Simulation summary

Crystal; Space group; Case; Functional; Ionization energy [eV]
Sr3Sn2O7; No. 63; (111) surface plane, terminated by half a layer of Sr, with O beneath, from the bulk band edges; r2SCAN; 4.69